First-principles data

formula & symmetry & system & theory & theoretical Eg [eV] & lab value \\
\hline
As1 B1 Si2 & I4̄2d & ε_biax = +0.5% in the (100) plane & Hartree-Fock & 6.07 & - \\
cesium thallium lead chloride CsTlPb₂Cl₆ & R3 & - & r2SCANh & 3.67 & - \\
Mo1 Nb1 Se1 Te3 & P3m1 & ε_biax = +3% in the (0001) plane & rVV10 & 0.00 & - \\
NaGaAs & C2/m & - & hybrid DFT (HSE06) & 0.64 & - \\
yttrium indium oxide Y₂InO & R3̄m & - & DFT (r2SCAN) & 0.00 & - \\
lithium hafnium iridium silicide LiHfIrSi & F4̄3m & - & HSE12 & 2.73 & - \\
B4N2AsP & Pm & at 1.5 GPa & mTASK & 0.00 & - \\
silver bismuth selenide AgBiSe & Pnma & - & hybrid DFT (HSE06) & 0.21 & - \\
O1 Pt4 S2 Se1 Te4 & Cm & - & DFT (PBEsol) & 0.00 & - \\
rubidium potassium aluminum fluoride RbKAlF₅ & Pmmm & shear strain of +1.5% between the [010] and [100] directions & hybrid DFT (HSE06) & 8.45 & - \\
elpasolite Cs₂LiYBr₆ & - & - & PBE0 & 6.09 & band gap 5.7 eV \\
zinc oxide ZnO & - & (101̄0) biaxial strain, ε∥ = -3%, ε⊥ = 0 & DFT (PBEsol) & 0.77 & unstrained ZnO (P63mc): band gap 3.2 eV (bulk) \\